Computed values

BaSiN₂ [I4̄2d, #122] by LAK => median of the optical transition energies 7.546 eV
aluminum orthoarsenate [Cmmm, #65], (100) slab, 15.0 Å film by LDA => work function φ 7.98 eV
BiCoRbCl₆ [P312, #149], (112̄0) slab, 6.7 Å film by GGA-PBEsol => ionisation energy 5.86 eV
NbZrSb [Pnma, #62], neutral niobium vacancy, 24-atom cell by GGA-PBEsol => D(E) averaged from about 0.4 eV below to about 0.4 eV above E_F 0.504 states/eV per atom
GaTa₄GeC₂ [P6̄m2, #187], (112̄0) slab, 6.3 Å film by r²SCAN => work function φ 4.00 eV
CuPd₂Mg₅ [Pbam, #55], calcium dopant on a magnesium site (13-fold site), 1 in 20 by r²SCAN => substitution energy E_sub 0.49 eV
TlHg [Pm3̄m, #221] by r2SCAN+SOC => formation energy per atom 0.00 eV atom⁻¹
MoV₁₁ [Immm, #71], (001) slab, 6.3 Å film by GGA-PBEsol => D(E) averaged from about 0.2 eV below to about 0.2 eV above E_F 1.575 states/eV per atom
KBiSTe [R3m], (11-20) surface, 4.3 Å film by r²SCAN => surface energy per unit area 0.21 J/m^2
Be2SSe [P-4m2], Te substituting for S, 1 in 16 by HSE => substitution energy E_sub 1.81 eV
In3GaAl4N8 [P3m1], neutral Ga interstitial, 48-atom cell by HSE => computed width of the largest electronic gap close to E_F 0.452 eV, computed energy gap between occupied and unoccupied states 0.000 eV
trinickel tetrasulfide [I4₁/amd, #141], manganese dopant on a nickel site (4-fold site), 1 in 12 by LAK => D(E) averaged from about 0.4 eV below to about 0.4 eV above E_F 0.525 states/eV per atom